Nb3Rh2Au intermetallic (P4/mmm) | r2SCAN | V/N: 16.2 Å³/atom
K3Na3MnBr8 (R-3m) | r2SCAN+U+rVV10 | V/N: 31.0 Å³/atom
MoB2O6 (C2) | r2SCAN | V/N: 10.8 Å³/atom
RhRu2O6 (rhodium ruthenium oxide) (P321) | r2SCAN | V/N: 10.3 Å³/atom